Simulation summary

Crystal, Method, Remark, "Formation energy (reference species: CH4(g), H2(g)) [eV]"
cyclo-CCHCHCHCH/RhAl(110) (Al/Rh termination), rev-vdW-DF2, this method missed its lab check, 5.82